Simulation summary

At the ωB97X level, MgAg₂SnSSe₃ (Cm, #8) shows a calculated lowest direct band-gap energy E_dir of 5.487 eV.
According to HSE06, Mg₂AgGaTe₄ (I4̄2m, #121) has a calculated lowest direct band-gap energy E_dir of 2.123 eV.
According to HSE06, CsH₂N (Cm, #8) (+2% equibiaxial strain in (100), other strain components zero) has a calculated lowest direct band-gap energy E_dir of 3.078 eV, an elastic strain energy of 0.918 meV atom⁻¹ and an average of the two in-plane principal stresses (tension taken as positive) of 0.457 GPa.
According to DD-r2SCANH, ordered Sc₀.₅In₀.₂₅Ga₀.₂₅N (P2/m, #10) (+2.4% equibiaxial strain in (001), other strain components zero) has a calculated lowest direct band-gap energy E_dir of 2.968 eV.
According to SCAN, wurtzite CdS (uniaxial strain ∥ [0001]: +2%, transverse dimensions constant) has a calculated lowest direct band-gap energy E_dir of 1.455 eV. In experiments on unstrained CdS (wurtzite, P63mc), the band gap is 2.45 eV.
According to DD-RSH-CAM+SOC, ordered YHf₀.₅Zr₀.₅NO₂ (C2, #5) (fixed La₂HfZrN₂O₄ cell) has a calculated lowest direct band-gap energy E_dir of 4.516 eV.
According to HSE06, ordered CaS₀.₂₅Se₀.₇₅ (P4/mmm, #123) has a calculated lowest direct band-gap energy E_dir of 3.101 eV.
At the HSE06 level, MgLi₂SiTe₄ (I4̄2m, #121) (uniaxial strain ∥ [100]: +1%) shows a calculated lowest direct band-gap energy E_dir of 2.272 eV.